Simulation summary

- amorphous SiO$_2$ (4.1 OH/nm²), etch step (*O)3SiF + HF(g) + HF(g) → (*O)2SiF2 + *OH + HF(g) (HF breaking the Si-O back bond, with a second HF as the proton's relay), initial bond lengths at one Si site: Si–F 1.59 Å, Si–O 1.60, 1.62, 1.63 Å, cell area 1.45 nm²: RPBE//r2SCAN+rVV10 (remark: r2SCAN+rVV10 missed its lab check on barriers; a higher saddle may lie on the way; one patch of a glass that a learned potential made; one site of one small amorphous model; the reference surface relaxed to a lower form; the surface is metastable, as it has a lower form) ΔE‡ relative to the adsorbed state 1.22 eV, transition-state energy relative to the separated reactants 0.45 eV, reverse reaction barrier with the products still adsorbed 1.41 eV